adsorbate-free Cu(111), N atom (bonded to 3 C; one of 2 alike) of intact adsorbed 1,3-dimethylimidazol-2-ylidene, 1.14 nm⁻² coverage by r2SCAN on r2SCAN+rVV10 geometries -> net Bader charge of the nitrogen atom in the ground state -1.33 e
exchange reaction RhH(CO)4(g) + AlCl3(g) → RhCl(CO)4(g) + AlHCl2(g) by collision-limit rate theory on ωB97M-V//ωB97X-D3(BJ) (remark: not checked against measurements; no saddle was found, and the real rate may be far lower) -> log10 P<sub>rxn</sub> per collision (upper limit, 100 °C, high-P limit) -18.7, log10 P<sub>rxn</sub> per collision (upper limit, 200 °C, high-P limit) -14.7, log10 P<sub>rxn</sub> per collision (upper limit, 300 °C, high-P limit) -12.0, log10 P<sub>rxn</sub> per collision (upper limit, 400 °C, high-P limit) -10.1
NiAs-type PtPb, after r2SCAN structural relaxation by LAK + Boltzmann transport with a constant mean free path (remark: the same calculation in r2SCAN missed its lab check; the mean Hall coefficient's sign depends on the scattering that is assumed) -> weak-field ordinary Hall coefficient at 295 K with the magnetic field along the a axis -0.450 ×10⁻¹⁰ m³/C, low-field ordinary R<sub>H</sub> (295 K, H ∥ c) -0.794 ×10⁻¹⁰ m³/C, orientation-averaged normal Hall coefficient at 295 K (low field, negative for n-type conduction) -0.565 ×10⁻¹⁰ m³/C
ordered Hf<sub>0.5</sub>Zr<sub>0.5</sub>O<sub>2</sub> [P-1, no. 2], Na-on-Zr substitution (NaZr), ordered alloy, under the most favorable growth conditions for the defect, Δμ_Na = -2.29 eV and Δμ_Zr = -9.04 eV relative to the elemental phases by r2SCAN with HSE06 band edges (remark: an unsure finite-size correction; not checked against measurements) -> defect formation energy of the -3 charge state for E<sub>F</sub> at the valence band edge 9.03 eV, midgap formation energy 0.96 eV
solid-phase Ga(acac)3 (acac = acetylacetonate), molecular solid in P21/c, primitive cell of 4 formula units, assumed to pack like the corresponding aluminum compound by rev-vdW-DF2 (remark: this method missed its lab check on differences between like compounds; this functional's sublimation energies depend on the pseudopotentials) -> sublimation energy at 0 K without ZPE 143.0 kJ mol⁻¹, enthalpy change on sublimation at 298 K 137.9 kJ mol⁻¹, E(unrelaxed isolated molecule) − E(crystal per molecule) 151.7 kJ mol⁻¹, negative of the intramolecular strain energy in the crystal -8.7 kJ mol⁻¹
CH<sub>3</sub>CH* dissociation to CH<sub>3</sub>* + CH* on Mo<sub>5</sub>Si<sub>3</sub>(110)-Si by harmonic transition-state theory on r2SCAN+rVV10//rev-vdW-DF2 (remark: the same calculation in rev-vdW-DF2 missed its lab check on barriers) -> log10(k<sub>f</sub>/s⁻¹) at 200 °C -5.1, log10(k<sub>f</sub>/s⁻¹) at 300 °C -1.9, log10(k<sub>f</sub>/s⁻¹) at 400 °C 0.4, common logarithm of the rate constant of the back reaction in s⁻¹ per site, at 300 °C and unit coverages -4.0
Ti(OEt)4 adsorbed on bare C54-TiSi2(001), adsorbed as the whole molecule, 0.64 per square nanometre by optB88-vdW (remark: the thin slab distorts; the surface is metastable, as it has a lower form) -> closest bonding distance of adsorbate O to surface Ti 1.95 Å
baddeleyite-type HfO<sub>2</sub>, W-on-Hf substitution (WHf), q = +2 by DFT (r2SCAN) -> distance between W and its nearest O neighbour 1.87 Å, k<sub>stretch</sub>(W–O) for the nearest O 15.8 eV/Å², W–O distance to the 2nd nearest O atom 1.89 Å, bond-stretching force constant between tungsten and its 2nd closest oxygen atom 12.0 eV/Å², d(W–O) for the 3rd nearest O atom 1.97 Å, W–O bond-stretching force constant k (3rd closest O atom) 8.1 eV/Å²
SnCl4 adsorbed on bare α-Al2O3(0001), coverage 0.73 per nm², reacted: split into SnCl3 (on Al and O) and Cl (on Al), 1 Sn-Cl bond opened by RPBE-D3//r2SCAN+rVV10 (remark: not checked against measurements; other products may be lower) -> energy of reactive adsorption from the gas phase, negative for exothermic adsorption -3.52 eV
α-cristobalite SiO<sub>2</sub>(101) slab with single (Q3) silanols at a coverage of 4.9 nm⁻², C atom (bonded to 3 H and Al; one of 2 alike) of intact adsorbed AlMe2F, 0.61 nm⁻² coverage by r2SCAN+rVV10 -> distance from C to its nearest bonded H neighbour 1.09 Å, longest C-H bond distance 1.10 Å, d_C-Al 1.95 Å, Δz above the uppermost heavy atom of the adsorbate-free surface 1.5 Å
TiN [Fm-3m, no. 225], Ag diffusing by the vacancy mechanism, occupying the N lattice site, associated with a missing N atom by DFT (r2SCAN) -> Bader atomic charge of silver in the transition-state configuration -0.92 e, Ag magnetic moment at the saddle point 0.0 μB, relaxation volume at the saddle point 21.3 Å^3, d<sub>min</sub>(Ag-Ti) at the TS 2.35 Å, d<sub>min</sub>(Ag-N) at the TS 2.92 Å
Re<sub>2</sub>C [P6<sub>3</sub>/mmc, no. 194] by DFT (r2SCAN) (remark: not checked against measurements) -> contribution of open sheets to the total Fermi surface area 57 %, contribution of closed electron sheets to the total Fermi surface area 43 %
neutral complex [Zn(C<sub>4</sub>H<sub>5</sub>NO<sub>4</sub>)(H<sub>2</sub>O)<sub>3</sub>] in water, octahedral, singlet, ligand bound by 1 amine N and 2 carboxyl O; ligand, in any protonation state: L-aspartate by B3LYP-D4/C-PCM with 12 explicit outer waters -> average Zn–O(carboxyl) bond length 2.126 Å, mean zinc–amine nitrogen bond length 2.112 Å, mean Zn–O(water) bond distance 2.163 Å, total number of HBs donated to the outer solvating waters 7, number of hydrogen bonds donated to the solute by outer-shell water molecules 6
gas-phase dissociative electron attachment e⁻ + AlBr3(NHMe2) → AlBr2(NHMe2)⁻ + Br by CCSD(T)//ωB97X-D3(BJ) (remark: not checked against measurements) -> minimum energy thermochemically required for the reaction at 0 K 3.06 eV
clean NiSi(010) surface (indexed in Pnma with b as the shortest axis), Cl atom (in C2H6ClSi; bonded to Si, and to Ni of the surface) of reacted SiMe2Cl2 (split into C2H6ClSi (on Ni and Si) and Cl (on Si)), 0.89 nm⁻² coverage by PBEsol ΔSCF on r2SCAN+rVV10 geometries (remark: not checked against measurements; the thin slab distorts; the surface is metastable, as it has a lower form; other products may be lower) -> core-level Cl 2p3/2 binding-energy shift (relative to Cl bonded to Si in gaseous SiMe2Cl2, after adding the adsorbate-free surface's work function) -1.70 eV
NbN [P-6m2, no. 187], Si diffusing by the vacancy mechanism, occupying the Nb lattice site, associated with a missing Nb atom by DFT (r2SCAN) -> Bader charge of Si in the lowest-energy configuration 2.65 e, m_Si, lowest-energy state 0.0 μB, ground-state relaxation volume -5.3 Å^3, shortest Si–N interatomic distance in the most stable configuration 1.74 Å
amorphous MoO<sub>3</sub> with 4.1 OH/nm² (model of the native oxide on Mo), reaction O-H* + Ru(acac)2(CO)2 → O-Ru(acac)(CO)2* + Hacac (Ru(acac)2(CO)2 = bis(acetylacetonato)dicarbonylruthenium), in-plane cell area 1.46 nm², pressure of the gas 10 Pa by transition-state theory on r2SCAN+rVV10 (remark: this method missed its lab check on sticking probabilities; an upper limit; from a constrained structure, not a true saddle; one patch of a glass that a learned potential made; with estimated vibrations) -> log10 of the net turnover frequency in s⁻¹ at 150 °C, neglecting competing reactions 0.0, log10 of the net turnover frequency in s⁻¹ at 250 °C, neglecting competing reactions -0.9, log10 of the net turnover frequency in s⁻¹ at 350 °C, neglecting competing reactions -1.5, log10 of the net turnover frequency in s⁻¹ at 450 °C, neglecting competing reactions -1.9
polar orthorhombic (Pca21) ZrO2 with La on 6.25% of the cation sites and F on 3.12% of the anion sites, stress-free, one quasi-random Zr30La2O62F2 cell by DFT-PBEsol -> direction-averaged clamped-strain static permittivity 27.2, ε<sub>a</sub> at fixed strain (static, long axis) 22.7, b-axis static k value at fixed strain 29.5, clamped static relative permittivity along the polar axis c 29.4
a-SiCN:H (39 at.% H, Si<sub>36</sub>N<sub>22</sub>C<sub>28</sub>H<sub>54</sub>), reaction Si-C + H2 → Si-H + H-C of one molecule with one Si-C bond, at one 1.89 Å Si–C bond selected for a low-energy product, attacked Si coordinated by 1 H, 1 N and 2 C, leaving C by 1 H and 3 Si at 90°, 110° and 146° to that bond by rev-vdW-DF2 on r2SCAN+rVV10 geometries (remark: not checked against measurements; the glass is a bond-switching model) -> encounter complex energy relative to the infinitely separated molecule and glass -0.13 eV
w-GaN:Gd with Gd at 16.7% of cation sites, (0001)-oriented film at 0% biaxial strain, single Ga<sub>40</sub>Gd<sub>8</sub>N<sub>48</sub> special quasirandom structure by DFT-PBEsol (remark: the same calculation in HSE06 missed its lab check; 4f levels left out) -> calculated energy band gap (counting any defect levels) 1.8 eV
yttrium-doped ZrO<sub>2</sub>, antipolar orthorhombic phase (Pbca), 6.25% of cation sites doped, 1.56% of oxygen sites vacant as compensation, fully relaxed, single Zr<sub>30</sub>Y<sub>2</sub>O<sub>63</sub> SQS by HSE06 on r2SCAN+rVV10 geometries (remark: not checked against measurements) -> shift of the highest occupied level from its position in the polar Pca2_1 phase, using anion alignment -0.10 eV, lowest unoccupied level relative to that of the polar Pca21 phase, aligned at the anions -0.01 eV
chlorine-on-oxygen substitutional defect in amorphous indium-gallium-zinc oxide (In:Ga:Zn molar ratio of 1:1:4), O site originally coordinated by two Zn (1.91, 1.92 Å) and one In (2.08 Å), Fermi level at the CBM, referenced to ½Cl<sub>2</sub> and ½O<sub>2</sub> by HSE06 (relaxed in HSE06) (remark: a learned potential made the glass; not checked against measurements; one site in one model) -> energy of formation for charge state +1 0.89 eV
low-density amorphous InGaZnO<sub>4</sub> (4.75 g/cm³), Zn atom (bonded to 4 O; 2.40 Å from the defect) at interstitial H (charge -1; as a hydroxyl; nearest metals Zn at 2.4 Å, Zn at 2.4 Å, Zn at 2.5 Å, Zn at 2.5 Å and Ga at 2.6 Å) by HSE06 on r2SCAN geometries (remark: such values missed their lab check; a learned potential made the glass; it may ionize in a larger cell; metals trap two of the electrons, and in HSE06 such forms are almost never as stable as charge +1) -> ⁶⁷Zn quadrupole coupling constant (C_Q) 39.2 MHz
the aqueous cleavage of the Hf-O bond of Hf(OH)3-OHf(OH)3 (a cluster model of HfO2) by Cl⁻, 3 further explicit waters, etchant at 1 mol/L, a path on which the metal first binds the new group by ωB97M-V/SMD//B3LYP-D4 (remark: this method missed its lab check; includes the metal's uptake of water; the metal may hold too few waters; forms with a further bridge, which can be much lower, were left out) -> reactant complex (RC) electronic energy relative to infinitely separated reactants -160.5 kJ mol⁻¹, ΔE‡_el (separated reactants → TS1, Hf-Cl bond formation) -137.3 kJ mol⁻¹, electronic energy ΔE of the intact-bond intermediate with a new non-aqua ligand on the metal, measured from the isolated reactants -173.3 kJ mol⁻¹, electronic energy of the second transition state (Hf–O bond breaking) with respect to the isolated reactants -117.1 kJ mol⁻¹, electronic energy of the post-reaction complex with respect to the separated reactants -117.7 kJ mol⁻¹